Computed values

La4 N1 Zn2 (#12) by r2SCAN meta-GGA => elastic modulus c11 59.3 GPa, elastic modulus c12 30.7 GPa, elastic modulus c13 45.6 GPa, elastic modulus c22 65.4 GPa, elastic modulus c23 40.3 GPa, elastic modulus c33 75.2 GPa
Cs3BP2 (C2/c) by r2SCAN+rVV10 => elastic modulus c11 28.2 GPa, elastic modulus c12 12.8 GPa, elastic modulus c13 12.6 GPa, elastic modulus c22 24.4 GPa, elastic modulus c23 12.9 GPa, elastic modulus c33 29.5 GPa
C5H10CuO6 (P21) by r2SCAN+rVV10 => elastic modulus c11 68.7 GPa, elastic modulus c12 20.4 GPa, elastic modulus c13 16.8 GPa, elastic modulus c22 32.4 GPa, elastic modulus c23 15.2 GPa, elastic modulus c33 46.5 GPa
Ge6 N8 Ra1 (#44) by r2SCAN meta-GGA => elastic modulus c44 56.3 GPa, elastic modulus c55 105 GPa, elastic modulus c66 66.0 GPa
RuBiSb (P21/c) by r2SCAN meta-GGA => elastic modulus c11 184 GPa, elastic modulus c12 34.7 GPa, elastic modulus c13 72.2 GPa, elastic modulus c22 259 GPa, elastic modulus c23 80.9 GPa, elastic modulus c33 218 GPa
YSc2Mg2 (Cmcm) by r2SCAN meta-GGA => elastic modulus c44 5.3 GPa, elastic modulus c55 45.8 GPa, elastic modulus c66 45.1 GPa
Cl8 Fe7 O18 Sb10 (#2) by r2SCAN+U+rVV10 => elastic modulus c44 22.5 GPa, elastic modulus c55 26.7 GPa, elastic modulus c66 22.9 GPa, elastic modulus c14 -12.0 GPa, elastic modulus c15 8.0 GPa, elastic modulus c16 -13.5 GPa
La4 Mg3 Sn1 (#166) by r2SCAN meta-GGA => elastic modulus c11 75.7 GPa, elastic modulus c12 24.4 GPa, elastic modulus c13 14.8 GPa, elastic modulus c33 84.9 GPa, elastic modulus c44 17.3 GPa, elastic modulus c14 -12.1 GPa
Mg9 O24 V10 (#2) by r2SCAN+U => elastic modulus c45 -0.5 GPa, elastic modulus c46 -0.8 GPa, elastic modulus c56 13.1 GPa
Mo1 O6 Y2 (#136) by r2SCAN meta-GGA => elastic modulus c11 212 GPa, elastic modulus c12 154 GPa, elastic modulus c13 117 GPa, elastic modulus c33 369 GPa, elastic modulus c44 57.6 GPa, elastic modulus c66 152 GPa
NaAlW2O8 (sodium aluminum double tungstate) (#15) by r2SCAN meta-GGA => elastic modulus c46 -10.5 GPa
Mg1 O5 Te2 (#60) by r2SCAN meta-GGA => elastic modulus c44 36.6 GPa, elastic modulus c55 58.5 GPa, elastic modulus c66 40.8 GPa
full-Heusler Rh2FeSn (#225) by r2SCAN meta-GGA (remark: elastically unstable) => elastic modulus c11 184 GPa, elastic modulus c12 200 GPa, elastic modulus c44 92.5 GPa
C2H6Br2S (#14) by r2SCAN+rVV10 => elastic modulus c44 9.3 GPa, elastic modulus c55 6.3 GPa, elastic modulus c66 5.5 GPa, elastic modulus c15 2.6 GPa, elastic modulus c25 -2.5 GPa, elastic modulus c35 0.7 GPa
Ca1 Ir1 O6 Si1 (#163) by r2SCAN meta-GGA => elastic modulus c11 304 GPa, elastic modulus c12 134 GPa, elastic modulus c13 71.3 GPa, elastic modulus c33 140 GPa, elastic modulus c44 54.0 GPa, elastic modulus c15 17.6 GPa
Ba4Fe2PtO10 (Cmce) by r2SCAN+U => elastic modulus c44 51.4 GPa, elastic modulus c55 45.8 GPa, elastic modulus c66 28.6 GPa
La1 N2 Sr1 (#12) by r2SCAN meta-GGA => elastic modulus c11 122 GPa, elastic modulus c12 27.0 GPa, elastic modulus c13 25.2 GPa, elastic modulus c22 120 GPa, elastic modulus c23 35.9 GPa, elastic modulus c33 93.9 GPa
LaAg5Te4 (Immm) by r2SCAN+rVV10 (remark: elastically unstable) => elastic modulus c11 89.4 GPa, elastic modulus c12 55.9 GPa, elastic modulus c13 25.2 GPa, elastic modulus c22 84.0 GPa, elastic modulus c23 34.3 GPa, elastic modulus c33 50.9 GPa
K1 Nd1 O8 S2 (#14) by r2SCAN meta-GGA => elastic modulus c11 53.7 GPa, elastic modulus c12 23.6 GPa, elastic modulus c13 29.3 GPa, elastic modulus c22 105 GPa, elastic modulus c23 23.6 GPa, elastic modulus c33 102 GPa
MoMnP (Pnma) by r2SCAN meta-GGA => elastic modulus c44 115 GPa, elastic modulus c55 108 GPa, elastic modulus c66 156 GPa
MgTa2(P2O7)3 (P21/c) by r2SCAN meta-GGA => elastic modulus c46 5.2 GPa
Ge1 N2 O1 Si1 (#4) by r2SCAN meta-GGA => elastic modulus c11 218 GPa, elastic modulus c12 38.4 GPa, elastic modulus c13 66.6 GPa, elastic modulus c22 292 GPa, elastic modulus c23 20.9 GPa, elastic modulus c33 184 GPa
Ca1 O6 V4 (#11) by r2SCAN+U => elastic modulus c11 302 GPa, elastic modulus c12 108 GPa, elastic modulus c13 137 GPa, elastic modulus c22 273 GPa, elastic modulus c23 122 GPa, elastic modulus c33 266 GPa
Cr1 O8 P2 Sn1 (#11) by r2SCAN+U => elastic modulus c46 10.2 GPa
Mg2Ir2B (Cmmm) by r2SCAN meta-GGA (remark: elastically unstable) => elastic modulus c11 312 GPa, elastic modulus c12 75.6 GPa, elastic modulus c13 71.7 GPa, elastic modulus c22 226 GPa, elastic modulus c23 68.3 GPa, elastic modulus c33 353 GPa
Cu3 Ga2 La1 (#65) by r2SCAN meta-GGA => elastic modulus c11 163 GPa, elastic modulus c12 73.8 GPa, elastic modulus c13 53.7 GPa, elastic modulus c22 157 GPa, elastic modulus c23 79.3 GPa, elastic modulus c33 192 GPa
Ga1 Mg5 Y6 (#65) by r2SCAN meta-GGA => elastic modulus c44 49.7 GPa, elastic modulus c55 48.3 GPa, elastic modulus c66 15.3 GPa
O6 Rh1 Sr2 Te1 (#12) by r2SCAN meta-GGA => elastic modulus c11 170 GPa, elastic modulus c12 65.5 GPa, elastic modulus c13 62.8 GPa, elastic modulus c22 248 GPa, elastic modulus c23 121 GPa, elastic modulus c33 259 GPa
CuZn2IrO6 (P21/c) by r2SCAN meta-GGA => elastic modulus c11 267 GPa, elastic modulus c12 149 GPa, elastic modulus c13 118 GPa, elastic modulus c22 316 GPa, elastic modulus c23 119 GPa, elastic modulus c33 143 GPa
Al12 Co1 (#204) by r2SCAN meta-GGA => elastic modulus c11 167 GPa, elastic modulus c12 60.2 GPa, elastic modulus c44 50.7 GPa
C6H6N2O4 (#7) by r2SCAN+rVV10 => elastic modulus c44 10.9 GPa, elastic modulus c55 9.4 GPa, elastic modulus c66 11.4 GPa, elastic modulus c15 -2.0 GPa, elastic modulus c25 1.9 GPa, elastic modulus c35 0.8 GPa
Nb13 Ta3 (#38) by r2SCAN meta-GGA => elastic modulus c11 259 GPa, elastic modulus c12 142 GPa, elastic modulus c13 142 GPa, elastic modulus c22 222 GPa, elastic modulus c23 177 GPa, elastic modulus c33 222 GPa